Calculations on TlVO2F2 in Ama2, no. 40 with HSE06 yield a calculated least direct gap of 3.03 eV and a calculated band gap with spin-orbit coupling of 2.80 eV.
With r2SCAN, we obtain for Ca6Y2NiGe in Amm2, no. 38 a formation energy of -0.27 eV per atom.
Calculations on CaIr2Ge2 in I4/mmm, no. 139 with r2SCAN+rVV10, for the best-conducting or the mean polarisation (remark: above a zero of ε1 at 2.00 eV that is too damped to count) yield an energy of the lowest plasmon for the best-conducting or the mean polarisation of 16.16 eV.
With r2SCAN, from the Fermi surface, we obtain for MgTiH4 in R-3m, no. 166 a mean plasma frequency of 3.74 eV.
With r2SCAN, from the Fermi surface, we obtain for KPd3B in P6/mmm, no. 191 a mean plasma frequency of 4.11 eV.
Calculations on SrCd2BrCl5 in P3m1, no. 156 with r2SCAN+D3 yield a density of 3.82 g/cm³ and an energy above competing phases of 100 meV/atom.
Calculations on monoclinic NaSbS2 in C2/c, no. 15 with G0W0 from r2SCAN (with r2SCAN's spin-orbit coupling added) yield a calculated least direct gap by G0W0 with spin-orbit coupling of 1.73 eV and a calculated excess of the least direct gap over the band gap by G0W0 with spin-orbit coupling of 0.00 eV.
With PBEsol, we obtain for TaW3N in P4/nmm, no. 129 a mean linear thermal expansion at 300 K in the full quasi-harmonic approximation by PBEsol of 5.0 10⁻⁶/K, a share of the other modes' expansion at 300 K that stiffening modes cancel, by PBEsol of 0.0 % and an absolute value of the mean linear thermal expansion at 300 K by PBEsol of 4.9 10⁻⁶/K.
With r2SCAN, from the optical spectrum, we obtain for Ca2HgZn2 in I4/mmm, no. 139 a plasma energy of the free electrons of 5.54 eV.
With r2SCAN+rVV10, we obtain for Na2SrPdBi4 in P4/nmm, no. 129 (wavelength: 633, thickness: 10) a least plasma energy over polarisations of 1.82 eV, a width of the clear window above the lowest plasmon of 0.00 eV, a reflectance at 633 nm of 70 %, a plasmonic quality −ε1/ε2 at 633 nm of 2.40, a lightness L* of 83 and a redness a* of -3.
Calculations on La5YF18 in C2, no. 5 with HSE06 yield a calculated band gap of 9.77 eV.
Calculations on CsPCl6 in R-3, no. 148 with r2SCAN+rVV10 yield a density of 2.97 g/cm³ and a cohesive energy of 2.73 eV/atom.